## Li2TaNbO6 (R-3), (11-20) surface, 7.8 Å film
HSE06@PBE results
IP: 8.10 eV

## MoNiP (P-62m), neutral P vacancy (3-fold site), 27-atom cell, from the pure elements
r2SCAN+SOC results
remark: doubtful: it includes the strain energy of another functional's geometry
ΔE<sub>f</sub>: 2.93 eV

## ordered ZrSe<sub>1.5</sub>Te<sub>0.5</sub> (Cm, monoclinic), 2D form, 1 ML
r2SCAN meta-GGA results
remark: doubtful
D(E) averaged from about 0.2 eV below to about 0.2 eV above E<sub>F</sub>: 0.080 states/eV per atom

## MgGdGa (P-62m, hexagonal), Si on the Ga site (next to 6 Gd and 3 Mg), 16.7% Si doping
r2SCAN meta-GGA results
remark: doubtful
D(E) averaged from about 0.4 eV below to about 0.4 eV above E<sub>F</sub>: 0.343 states/eV per atom
spin polarisation in the vicinity of the Fermi level: 45.68 %

## β-GaAlO<sub>3</sub>
r2SCAN meta-GGA results
V/N: 10.0 A^3/atom

## ordered Mg<sub>0.75</sub>Zn<sub>0.25</sub>O (Pm-3m, cubic), Ag on the Zn site, substituted fraction x = 1/4
DFT-LDA results
remark: doubtful: it includes the strain energy of another functional's geometry
substitution energy E<sub>sub</sub>: 3.60 eV

## ordered Sn<sub>0.4</sub>Si<sub>0.6</sub> (R3m, rhombohedral), neutral missing Si atom (site 6 of 6), Si-rich limit, 30-atom supercell
DFT (PBEsol) results
ΔE<sub>f</sub>: 1.54 eV

## Ta<sub>4</sub>CN (P-3m1, trigonal), Zr on the Ta site (next to 3 C), substituted fraction x = 1/16
DFT (PBEsol) results
D(E) averaged from about 0.4 eV below to about 0.4 eV above E<sub>F</sub>: 0.331 states/eV per atom

## ordered W<sub>0.5</sub>Mo<sub>0.5</sub>S<sub>2</sub> (C2/m, monoclinic), 2D form, 4-layer-thick film
DFT (PBE) results
IP: 5.22 eV

## WMoGeSi3 (Amm2), (010) surface, 6.8 Å film
r2SCAN meta-GGA results
⟨d<sub>NN</sub>⟩: 2.538 angstrom
z<sub>max</sub> − z<sub>min</sub> of the slab's atomic positions: 4.991 angstrom
shortest interatomic distance: 2.480 angstrom

## (001)-oriented YNbO<sub>4</sub> surface (P2/c, monoclinic), 10.5 Å thick layer
PBE0@PBE results
E<sub>vac</sub> − E<sub>CBM</sub>: 2.48 eV

## Ag6InSn (P4/mmm), neutral In vacancy, 32-atom cell
r2SCAN+D3(BJ) results
D(E) averaged from about 0.4 eV below to about 0.4 eV above E<sub>F</sub>: 0.310 states/eV per atom